Computed values

According to PET-MAD-S 1.6 (machine-learned potential), K4ZnSb2 [R-3m] has a G_Hill of 5.20 GPa, an isotropic Young's modulus in the Voigt–Reuss–Hill (VRH) scheme of 13.76 GPa, an elastic modulus C11 of 23.31 GPa, an elastic modulus C12 of 7.81 GPa, an elastic modulus C13 of 5.80 GPa and an elastic modulus C33 of 32.17 GPa. According to MS-B86bl, TaSn2Se4Te2 [C2/m] ((001) plane strained biaxially by -0.5%) has a DOS within ~0.2 eV of EF of 0.479 states/eV per atom. At the LDA level, Ti2BiKO6 [P4mm] (remark: doubtful: it includes the strain energy of another functional's geometry) shows a formation energy of -2.8 eV/atom. At the PBEsol level, TiBaAs2O8 [C2/m] shows a formation energy of -2.2 eV/atom. According to r2SCANh, AgNO3 [R-3c] has a calculated Eg of 3.0 eV. According to PBEsol, Mo3CrNb2 [R-3m] has an incompressibility of 237 GPa. According to HSE06, PdYP [P63/mmc] ((0001) plane strained biaxially by +1%) has a lowest optical-branch frequency at the BZ center (negative for an imaginary mode) of 14.46 cm-1. According to r2SCAN, Ca2BaO3 [Immm] has a calculated minimum direct band gap of 3.262 eV. At the vdW-DF-C09 level, Ga2HfMg [P4/mmm] shows a calculated Eg of 0.0 eV. At the HSE06 level, GaScMgS4 [Imma] shows a calculated minimum direct band gap of 1.397 eV. According to PBEsol, Sr3K3P2Sb [P-62m] has a G_Hill of 7.66 GPa, an isotropic Young's modulus in the Voigt–Reuss–Hill (VRH) scheme of 21.12 GPa, an elastic modulus C11 of 37.91 GPa, an elastic modulus C12 of 33.46 GPa and an elastic modulus C13 of 15.72 GPa. At the optB88-vdW level, Pb3Ge5 [Pmm2] shows a DOS within ~0.4 eV of EF of 0.221 states/eV per atom. At the PBEsol level, ordered In0.5Al0.5N [P3m1] (-0.8% strain applied along the [1-100] axis) shows a lowest optical-branch frequency at the BZ center (negative for an imaginary mode) of 140.7 cm-1, a directionally averaged lattice thermal conductivity κL at 300 K of 90.96 W/(m K), a lattice thermal conductivity perpendicular to the c axis at 300 K of 99.91 W/(m K), a κL along the c axis at 300 K of 73.07 W/(m K) and a directionally averaged lattice thermal conductivity at 300 K without isotope scattering of 91.92 W/(m K). According to PET-MAD-S 1.6 (machine-learned potential), InGa3P3Sb [P3m1] has a G_Hill of 36.98 GPa, an isotropic Young's modulus in the Voigt–Reuss–Hill (VRH) scheme of 93.45 GPa, an elastic modulus C11 of 115.6 GPa, an elastic modulus C12 of 45.09 GPa, an elastic modulus C13 of 30.84 GPa and an elastic modulus C33 of 149.3 GPa. At the PBEsol level, GaAl3PAs3 [R3m] shows an elastic modulus C33 of 148.4 GPa, an elastic modulus C44 of 36.70 GPa, a ν (Hill average) of 0.264, an empirically predicted hardness HV of 6.315 GPa, a polycrystalline P-wave velocity of 5.858 km/s and a polycrystalline transverse sound velocity of 3.319 km/s. At the MACE-MPA-0 (machine-learned potential) level, Ta4CN3 [Pm] (remark: without LO-TO splitting) shows an ω_max(Γ) of 626 cm-1.